Computed values

1. intermetallic Zr₄FeNi in I422, cobalt dopant on a nickel site, 1 out of 4: PBEsol average DOS within approximately ±0.4 eV of the Fermi level 1.180 states/eV per atom
2. Ca₃PdGa₃Ge₂ (calcium palladium gallium germanide) in P31m, neutral antisite palladium on the germanium sublattice, 54-atom supercell: HSE06 average DOS within approximately ±0.4 eV of the Fermi level 0.263 states/eV per atom
3. intermetallic La₃Rh₂In₃ in P31m, mercury dopant on an indium site, 1 out of 9: PBEsol average DOS within approximately ±0.4 eV of the Fermi level 0.727 states/eV per atom
4. Nb2SSe3 in P-6m2, Sb substituting for Nb (site 1 of 3), 1 in 12: r2SCAN+D3(BJ)-ATM+SOC average DOS within approximately ±0.4 eV of the Fermi level 0.644 states/eV per atom
5. Y₂Rh₃Si (yttrium rhodium silicide) in R3̄m, neutral vacancy on the yttrium sublattice, 24-atom supercell: r2SCAN average DOS within approximately ±0.4 eV of the Fermi level 0.509 states/eV per atom
6. BaNiGe (barium nickel germanide) in Pnma: HSE06 average DOS within approximately ±0.4 eV of the Fermi level 0.418 states/eV per atom
7. rock-salt ScS, gallium dopant on a scandium site, 1 out of 16: HSE06 average DOS within approximately ±0.4 eV of the Fermi level 0.384 states/eV per atom
8. GeSi6C in Amm2, Sb substituting for Ge, 1 in 4: PBEsol average DOS within approximately ±0.4 eV of the Fermi level 0.154 states/eV per atom